AlN (P63mc) with Se on 6.25% of the N sites (3.0×10²¹ cm⁻³), periodic array of neutral dopants, at the undoped r2SCAN lattice, no spin-orbit coupling | HSE06 on r2SCAN geometries (remark: not checked against measurements; the structure may be peculiar to so small a cell) | calculated average energy of the spin-majority Se p gap state, referenced to the valence-band maximum: 0.37 eV | calculated bottom of the majority-spin selenium p level in the gap above the valence band edge: 0.30 eV | calculated top of the majority-spin Se p level in the gap above the valence band edge: 0.57 eV | occupation of the in-gap majority-spin Se p state: 100 % | fraction of the majority-spin Se p in-gap state localized on Se: 39 %